{"formula": "Ag4Br5Cl", "sg": "Cm", "xc": "r2SCAN+rVV10", "net moment [μB per atom]": 0.00}